Computed values

r2SCAN on r2SCAN+rVV10 geometries predicts that a surface Pt atom (bonded to 9 Pt, and to Ru of the adsorbate; level with the adsorbate-free surface's top heavy atom; one of 2 alike) beside the adsorbed product of the step RuCp2 → Ru(C5H5)* + C5H5* on bare Pt(111) (coverage 0.94 per nm²) (remark: the program warned about the relaxation's electronic state; the product may have lower forms) has a Bader charge on Pt in the ground state of -0.10 e and a final-state partial charge on Pt from Bader analysis, including the charge of the core hole of -0.07 e.

r2SCAN predicts that Pt on Ru's site at the top of the slip by [001] on (110) in RuAl (Pm-3m) (remark: this method probably overstates the magnetism) has a Bader charge of Pt at the site nearest the fault plane of -2.07 e, a shortest interatomic distance from Pt at the site adjacent to the fault plane (closest site) of 2.472 Å, a Bader charge of Pt far from the fault of -2.29 e and a nearest-neighbor distance of Pt far from the fault of 2.624 Å.

r2SCAN predicts that platinum diffusion by exchange with a vacancy in TiAl3 (I4/mmm) (replacing aluminum, with an aluminum-site vacancy as its partner) has a QTAIM charge of Pt in the ground-state configuration of -3.29 e, a Pt magnetic moment in the lowest-energy configuration of 0.02 μ_B, a relaxation volume in the lowest-energy state of -3.9 Å³, a nearest platinum-aluminum separation in the lowest-energy state of 2.63 Å and a nearest platinum-titanium separation in the lowest-energy state of 2.78 Å.